Calculated properties

MoOF₂* on Mo(111) by rev-vdW-DF2 -> shortest bond between an Mo atom of the adsorbate and an Mo atom of the surface 2.52 Å, shortest adsorbate-to-substrate F–Mo bond distance 2.05 Å, shortest adsorbate-to-substrate O–Mo bond distance 2.05 Å, length of the longest Mo-F bond within the adsorbed species 2.19 Å, d_Mo–O of the adsorbed species 1.97 Å